beta-Ga2O3, gallium vacancy adjacent to hydrogen at an interstitial site, on the Ga site with 4 O neighbours at a mean 1.84 Å, net spin 2 μB at charge +2 and 1 μB at charge +1 by HSE06 (remark: the same atoms are lower as another defect; such values missed their lab check) → Franck–Condon shift d_FC in charge state +2, from the geometry of charge state +1 1.45 eV, Franck–Condon shift d_FC in charge state +1, from the geometry of charge state +2 2.63 eV
amorphous gallium-zinc oxide (1:5 Ga:Zn), O atom (bonded to 1 Ga and 3 Zn; 3.70 Å from the defect) at interstitial H (charge +1; as a hydroxyl; nearest metals Zn at 2.4 Å, Zn at 2.5 Å, Zn at 2.5 Å, Zn at 2.6 Å and Zn at 2.8 Å) by LAK on r2SCAN geometries (remark: such values missed their lab check; a learned potential made the glass; includes a lasting rearrangement of the glass) → ¹⁷O quadrupole coupling constant (C_Q) 2.27 MHz
amorphous gallium-zinc oxide (1:1 Ga:Zn), O atom (bonded to 3 Ga and 1 Zn; 3.78 Å from the defect) at interstitial H (charge -1; as a hydroxyl; nearest metals Zn at 2.2 Å, Zn at 2.3 Å, Ga at 2.4 Å, Ga at 2.5 Å and Zn at 2.6 Å) by r2SCAN (remark: not checked against measurements; a learned potential made the glass; metals trap two of the electrons; includes a lasting rearrangement of the glass; without the cell's charged background, about 0.2 eV higher per unit of positive charge; with the core hole its sign may differ) → initial-state O 1s binding energy relative to the average for oxygen in the defect-free film 0.87 eV, ΔE_B(O 1s, initial state) with respect to the same site in the defect-free cell -0.19 eV
dissociation of adsorbed AlCl3 into adsorbed AlCl2 and Cl on CH2CHCH2-precovered Al/Ir-terminated IrAl(110) (2.9 CH2CHCH2/nm²), 1.02 nm² cell by harmonic transition-state theory on optB88-vdW//rev-vdW-DF2 (remark: the same calculation in rev-vdW-DF2 missed its lab check on clean surfaces' barriers; the saddle has no imaginary mode on a rigid slab; may be too fast, as any rise to the separated fragments isn't counted) → log₁₀ of the forward rate constant k_f (s⁻¹) at 200 °C 6.7, log₁₀ of the forward rate constant k_f (s⁻¹) at 300 °C 7.7, log₁₀ of the forward rate constant k_f (s⁻¹) at 400 °C 8.4, log10(reaction probability per collision from the gas) at 300 °C, site blocking by the layer ignored 0.0
α-cristobalite SiO2(101) with 4.9 single silanols per nm², band of the O-H stretch of hydrogen-bonded OH bonded to Si (the lower in wavenumber of 2 such; one mode per cell) at the reacting site after the step Hf-O-H* + InMe3 → Hf-O-InMe2* + CH4 (earlier: HfCl4 binds at O-H and loses Cl as HCl, then H2O replaces the grafted group's Cl with OH, releasing HCl (three times)), 1.6 nm² cell by r2SCAN+rVV10 (remark: such values missed their lab check in r2SCAN+rVV10; the product may have lower forms) → wave number (harmonic) 2965 cm^-1, vibrational wavenumber in the harmonic approximation with hydrogen exchanged for deuterium 2175 cm^-1
anatase TiO2, indium incorporated on the titanium sublattice by r2SCAN → QTAIM charge of the In atom with the defect in the +2 charge state 2.02 e, QTAIM charge of the In atom with the defect in the +1 charge state 2.06 e, QTAIM charge of the In atom with the defect in the 0 charge state 2.06 e, QTAIM charge of the In atom with the defect in the -1 charge state 2.06 e
H-terminated Si0.5Ge0.5(100)-(2×1) with one H per dimer atom, etch step (*Si)2SiH2 → the surface without it + SiH2(g) (SiH2 leaving; once the site has reacted with 1 H2), at the Si that starts bonded to H at 1.49, H at 1.49, Si at 2.35 and Si at 2.35 Å, whose 2.35 Å bond breaks, 1.22 nm² cell by RPBE//r2SCAN+rVV10 (remark: r2SCAN+rVV10 missed its lab check on barriers; no saddle was found; one random arrangement of the alloy) → reaction barrier 3.82 eV
amorphous In-Ga-Zn oxide (In:Ga:Zn = 4:1:1), O atom (of a hydroxyl; neighbours In at 2.09 Å (which has 5 O), In at 2.28 Å (6 O), In at 2.41 Å (6 O); H at 0.972 Å; 0.97 Å from the defect) at interstitial H (charge +1; as a hydroxyl; nearest metals In at 2.5 Å, In at 2.5 Å, In at 2.8 Å, In at 3.0 Å and In at 3.3 Å) by r2SCAN with a full core hole (remark: such values missed their lab check; a learned potential made the glass) → O K-edge absorption onset shift relative to the same atom without the defect 2.22 eV, O K-edge XAS centroid shift vs. the same atom in the defect-free structure 0.81 eV
wurtzite GaN, arsenic incorporated on the nitrogen sublattice adjacent to arsenic incorporated on the nitrogen sublattice, charge +1, spin 1/2, about Cs symmetry, nucleus: As with 4 Ga at 2.28 to 2.34 Å, part of the defect and with the most spin, mean of 2 alike by PBEsol on HSE06 geometries (remark: the isotropic part lacks core polarization; in a test radical the isotropic part was over 25% off the all-electron value) → ⁷⁵As isotropic hfcc 121 MHz, b(⁷⁵As) (anisotropic hf term, A∥ = a + 2b) 101 MHz
bixbyite In2O3 (Ia-3), As on O's site, with the pure elements as reservoirs by rev-vdW-DF2 with HSE06 band edges (remark: an unsure finite-size correction; not checked against measurements) → energy of defect formation with the Fermi level at the gap centre 2.96 eV, most stable charge state with the Fermi level at midgap 5 e
Ru(tmm)(CO)3 adsorbed on Al/Ru-terminated RuAl(110), tmm: trimethylenemethane by detailed balance with unit sticking on optB88-vdW//rev-vdW-DF2 (remark: the same calculation in rev-vdW-DF2 missed its lab check on binding energies; a pose with a barely broken bond is lower; some starts fell apart, so it may be short-lived) → base-10 logarithm of the desorption rate constant in s⁻¹ at 200 °C -11.7, base-10 logarithm of the desorption rate constant in s⁻¹ at 300 °C -6.3, base-10 logarithm of the desorption rate constant in s⁻¹ at 400 °C -2.6
4H-SiC, sulfur incorporated on the carbon sublattice adjacent to the carbon vacancy, 4H polytype, charge +1, spin 1/2, on the hexagonal site of C and the quasi-cubic site of C, about Cs symmetry, nucleus: Si with 3 C at 1.88 to 1.91 Å, with the most spin, mean of 2 alike by PBEsol on HSE06 geometries (remark: the isotropic part lacks core polarization) → ²⁹Si isotropic hyperfine coupling constant -191 MHz, anisotropic part b of the silicon-29 hyperfine interaction (where A∥ = a + 2b) -25.7 MHz
diamond(111) face saturated with one H per topmost C atom, Cl atom (in Cl3Hf; bonded to Hf; one of 3 alike) of the adsorbed product of the step C-H* + HfCl4 → C-HfCl3* + HCl, coverage 1.14 per nm² by r2SCAN+rVV10 (remark: the product may have lower forms) → length of the Cl–Hf bond 2.32 Å, z − z(top heavy atom of the adsorbate-free surface) 3.4 Å
reaction SiH4* + F* → SiH3* + HF* on Si-terminated tetragonal MoSi2(112) precovered with 9.7 F per nm², 1.24 nm² cell by rev-vdW-DF2 (remark: this method missed its lab check on clean surfaces' barriers; the surface itself rearranges; the layer rearranges into a higher form than its reference, and a lower one may exist; may include a further rebuilding of the surface) → reaction barrier referenced to the separately adsorbed reactants 2.34 eV, transition-state energy relative to the separately adsorbed products 1.63 eV, coverage-induced shift of the transition-state energy from its clean-surface value, both relative to the gas phase 1.22 eV
an O vacancy with added H near the interface of orthorhombic Hf0.5Zr0.5O2(100) on amorphous SiO2, 1.8 Å into the orthorhombic Hf0.5Zr0.5O2 from interface 1 by TASK (remark: one site in one model; the same calculation in HSE06 missed its lab check) → E_t − E_V (+1/-1, o-Hf0.5Zr0.5O2) 4.32 eV
pristine Ta(110), surface Ta atom (bonded to 10 Ta, and to 3 C of the adsorbate; 0.2 Å above the adsorbate-free surface's top heavy atom) beside the adsorbed product of the step RuCp2 → Ru(C5H5)* + C5H5*, coverage 0.81 per nm² by PBEsol ΔSCF on r2SCAN+rVV10 geometries (remark: its lab check passed, but had no case like this; the product may have lower forms) → E_B(Ta 4f7/2) (E_F = 0, calibrated to one experimental line) 22.02 eV, ΔBE(Ta 4f7/2) vs. the substrate peak 0.45 eV
amorphous indium-gallium oxide (1:5 In:Ga), O atom (neighbours Ga at 1.84 Å (which has 4 O), Ga at 1.88 Å (5 O), Ga at 2.07 Å (5 O)), defect-free, quenched sample 1, 1 eV broadening, energy scale calibrated to ZnO's measured peak by LAK with a full core hole on r2SCAN geometries (remark: such values missed their lab check; a learned potential made the glass) → O K-edge XAS peak position (5th of 5 peaks) 544.8 eV
amorphous indium-gallium oxide (2:1 In:Ga), O atom (bonded to 3 In and 1 Ga; 3.24 Å from the defect) at an O vacancy (charge 0; the missing O was bonded to 2 In and 2 Ga; nearest metals In at 1.7 Å, Ga at 1.7 Å, In at 2.1 Å, Ga at 2.9 Å and Ga at 3.6 Å) by HSE06 on r2SCAN geometries (remark: such values missed their lab check; a learned potential made the glass; includes a lasting rearrangement of the glass) → ¹⁷O quadrupole coupling constant (C_Q) -2.69 MHz
W(110) + 4.7 Br/nm² (adsorbed on the bare surface), reaction HBr(g) → Br(surface) + 1/2 H2(g), 0.85 nm² cell by rev-vdW-DF2//r2SCAN+rVV10 (remark: r2SCAN+rVV10 missed its lab check) → ΔE_r averaged over coverage from 0 to this value -2.19 eV
gas-phase reaction HfCp2Cl2 + Si(OH)(NH2)3 → Hf(OSi(NH2)3)CpCl2 + CpH, second reactant: a molecular model of a silanol on nitride; surface modeled: silicon nitride by ωB97X-D3(BJ) (remark: the new group bends back onto the metal, which a surface may not allow) → newly formed Hf–O bond distance in product 1 2.00 Å, BO_Mayer(Hf–O) of the new bond in product 1 0.95, q_Hirshfeld(Hf) in product 1 0.60 e
Ar impurity at the Σ9 (221)[1-10] symmetric tilt grain boundary in body-centered cubic Mo, one solute atom per 0.89 nm² by r2SCAN (remark: only its sign was checked against measurements) → change in Griffith work of interfacial separation per solute atom (Rice-Wang, negative if embrittling), solute at the energetically preferred site on either fracture surface -5.74 eV, change in ideal work of separation per area, solute in its most stable free-surface site on either side -1.03 J/m^2
amorphous indium gallium zinc oxide with an atomic ratio of In:Ga:Zn = 4:2:3, O atom (neighbours Ga at 2.04 Å (which has 5 O), Zn at 2.06 Å (4 O), In at 2.11 Å (4 O), In at 2.26 Å (6 O); 2.77 Å from the defect) at an O vacancy (charge +2; the missing O was bonded to 1 In, 1 Ga and 1 Zn; nearest metals In at 2.3 Å, Zn at 2.7 Å, Zn at 2.7 Å, Ga at 3.2 Å and Ga at 3.4 Å), 1 eV broadening, energy scale calibrated to ZnO's measured peak by r2SCAN with a full core hole (remark: not checked against measurements; a learned potential made the glass; includes a lasting rearrangement of the glass) → peak absorption cross section at the oxygen K edge (1st peak out of 3) 0.94 Mb, O K-edge XAS peak cross-section (peak 2 of 3) 0.76 Mb, σ_abs at the 3rd of 3 O K-edge peaks 0.48 Mb
w-AlN, hafnium incorporated on the aluminum sublattice adjacent to a native nitrogen interstitial, charge -2 by r2SCAN (remark: such values missed their lab check) → N 1s core-electron binding energy shift ΔCEBE referenced to defect-free bulk (initial-state model, mean of 2 atoms at a distance of 3.4 Å from the defect centre) -1.45 eV
clean Ge(100)-p(2×2) buckled-dimer surface after addition of 6.3 HCl per nm², recoil ejection of Cl from the surface, kick along the outward normal to the Cl atom, which has 1 Cl-Ge bond to the surface and is outermost, 1.28 nm² cell at 0 K by r2SCAN → pre-kick Cl-Ge surface-attachment bond length 2.14 Å, net atomic charge from Bader analysis of the Cl atom about to be kicked -0.49 e
Ir (Fm-3m), complex of substitutional Ru_Ir with off-centre O_Ir, 108-site supercell, 4.56 Å apart, on lattice sites 3.85 Å apart, sharing no host neighbours, O beside 3 Ir by r2SCAN (remark: this method missed its lab check on indium's pairs in Cu and Ag; may include binding to the vacancy beside O) → binding energy (positive for attraction) -0.032 eV
HfO2(001) (monoclinic, hydroxylated, bridging OH at 7.6 nm⁻²), surface O atom (bonded to 2 Hf, and to O of the adsorbate; accepting an H bond from O; 0.2 Å below the adsorbate-free surface's top heavy atom) beside adsorbed atomic O, coverage 0.95 per nm² by PBEsol ΔSCF on r2SCAN+rVV10 geometries (remark: its lab check passed, but had no case like this) → E_B(O 1s) (adsorbate-free surface E_vac = 0, calibrated to one experimental line) 537.48 eV, ΔBE(O 1s) vs. the substrate peak 2.07 eV
reaction Rh(CH2CHCHCH2)(Cp)* + O* → Rh(Cp)* + CH2CHCHCH2O* on Rh(211) by harmonic transition-state theory on optB88-vdW//rev-vdW-DF2 (remark: the same calculation in rev-vdW-DF2 missed its lab check on barriers; an adsorbate's ring lies on the surface, and has nearly left its metal; the path may rise further; a much lower path may exist; only an estimate, as no saddle converged) → log10 of the site-normalized backward rate constant in s⁻¹ at unit coverages, 300 °C -6.5
Ti2N (P4_2/mnm), antimony incorporated on the nitrogen sublattice by r2SCAN → magnetic moment on the Sb atom 0 Bohr magnetons, relaxation volume 29.2 Å^3, minimum Sb-Ti distance 2.40 Å
protolysis transition state (Al(CH3)2Cl + (CH3)2NNH2 → Al(CH3N(CH3)NH)(CH3)Cl + CH4, gas phase), singlet path by ωB97X-D3(BJ) → d(H–C) of the forming bond 1.42 Å, Mayer bond index for the forming H-C bond 0.45
Zn4SeS3 (P-43m), Pd on Zn's site, an ordered alloy, in the growth that favours it most, with chemical potentials relative to the elements of -0.58 eV for Pd and -1.5 eV for Zn by r2SCAN with HSE06 band edges (remark: not converged with the cell's size; not checked against measurements) → formation energy in the +2 charge state with the Fermi level at the valence band maximum 1.41 eV
amorphous In-Ga-Zn oxide (In:Ga:Zn = 3:1:1), O atom (bonded to 2 In and 1 Ga; 2.81 Å from the defect) at an O vacancy with one H 2.8 Å away (charge -1; as H on metal; the missing O was bonded to 3 In; the metals nearest to the vacant site are In at 1.6 Å, In at 1.8 Å, In at 2.3 Å, In at 3.2 Å and Ga at 3.6 Å) by r2SCAN (remark: such values missed their lab check; a learned potential made the glass; it may ionize in a larger cell; metals trap two of the electrons, and in HSE06 such forms are almost never as stable as charge +1) → ¹⁷O quadrupole coupling constant (C_Q) 4.00 MHz, asymmetry parameter of the nuclear quadrupole interaction 0.79
PbTiO3 (perovskite), (110) film at +2% biaxial strain, space group P1 by r2SCAN+rVV10 (remark: not checked against measurements) → calculated electronic band gap 2.3 eV